DFT results

Compound; Symmetry; System; Method; IP [eV]
InAsSe; Pnma, No. 62; (001) face; DFT-r2SCAN; 5.45
Cu2ZnGeTe4; I-42m, No. 121; (001) face; DFT-r2SCAN; 4.72
CaY2Se2S2; P2/m, No. 10; (111) face; r2SCAN+rVV10; 5.52
Cu6TaNbTe8; P-4m2, No. 115; (110) face; DFT-r2SCAN; 4.54